## zinc-blende SiGe [F-43m, cubic], Ag-for-Si substitution (Ag_{Si}), an ordered alloy, charge 0, spin 1/2, about Cs symmetry
DD-PBE0 on HSE06 geometries results
remark: not the lowest state that a search found; not HSE06's ground state; may be spin-contaminated; sensitive to the k-mesh
net spin on all the Ag atoms: 0.13 electrons
net spin on all the Ge atoms: 0.58 electrons
net spin on all the Si atoms: 0.29 electrons

## cubic diamond (carbon), substitutional Ti impurity (Ti_{C}), charge +1, spin 1/2, about C1 symmetry, nucleus: C with 4 C at 1.53 to 1.55 Å, 3.63 Å from the atom with the most spin
PBEsol on HSE06 geometries results
isotropic ¹³C hyperfine coupling a: 2.36 MHz
axial ¹³C hyperfine coupling b (A∥ = a + 2b): 1.64 MHz
net spin on the atom (in its Voronoi cell): 0.011 electrons